Computed values

[rev-vdW-DF2] CC(O)CO on Mo(111) (remark: this method missed its lab check): formation energy (against CH4(g), H2O(g) and H2(g)) = 2.70 eV
[HSE06] quartz-type GeO2, oxygen monovacancy (V_{O}), energetically preferred configuration in each charge state (remark: not checked against measurements): transition level above the valence band top at a hydrostatic volume change of -1.5% (+2/0) = 2.519 eV, transition level above the valence band top at a hydrostatic volume change of +1.5% (+2/0) = 2.493 eV, transition level above the valence band top at -2% biaxial strain in the (001) plane (+2/0) = 2.564 eV, transition level above the valence band top at -1% strain under uniaxial stress along [100] in the most favourable orientation (+2/0) = 2.547 eV, transition level above the valence band top at +1% strain under uniaxial stress along [100] in the most favourable orientation (+2/0) = 2.529 eV